Calculated properties

## ordered Cs1.5Rb1.5AuBr2 in C2/m
HSE06 results
remark: doubtful: it includes the strain energy of another functional's geometry
mixing enthalpy with respect to Immm Rb3AuBr2 and Immm Cs3AuBr2: 4.332 meV atom⁻¹